DFT results

At the EV93 level, Si substituting for O in IrO2 [Pa-3] (1 in 32) shows an electronic density of states near the Fermi level (within about 0.4 eV) of 0.606 states/eV per atom.
At the DFT-HSE06 level, MgY2Cu2 [P4/mbm, #127] shows an electronic density of states near the Fermi level (within about 0.4 eV) of 0.744 states/eV per atom.